{"compound": "Mg and Ti co-doped wurtzite Al0.67Sc0.33N (2.08% and 2.08% of cation sites, respectively)", "system": "stress-free, one quasi-random Al30Sc16TiMgN48 cell", "method": "DFT-r2SCAN", "remark": "the same calculation in r2SCAN+rVV10 missed its lab check", "high-frequency dielectric constant perpendicular to the c axis": 5.03, "optical dielectric constant along the c-axis": 5.30}
{"compound": "Ca and Si co-doped wurtzite AlN (16.7% and 16.7% of cation sites, respectively)", "system": "stress-free, one quasi-random Al32Ca8Si8N48 cell", "method": "DFT (LDA)", "remark": "the same calculation in r2SCAN+rVV10 missed its lab check", "high-frequency dielectric constant perpendicular to the c axis": 4.82, "optical dielectric constant along the c-axis": 4.95}
{"compound": "Be and Hf co-doped wurtzite AlN (25% and 25% of cation sites, respectively)", "system": "stress-free, one quasi-random Al24Be12Hf12N48 cell", "method": "r2SCAN+rVV10", "remark": "this method missed its lab check", "high-frequency dielectric constant perpendicular to the c axis": 5.18, "optical dielectric constant along the c-axis": 5.47}
{"compound": "Sr and Zr co-doped wurtzite GaN (12.5% and 12.5% of cation sites, respectively)", "system": "stress-free, one quasi-random Ga36Sr6Zr6N48 cell", "method": "DFT-PBEsol", "remark": "the same calculation in r2SCAN+rVV10 missed its lab check", "high-frequency dielectric constant perpendicular to the c axis": 6.65, "optical dielectric constant along the c-axis": 6.80}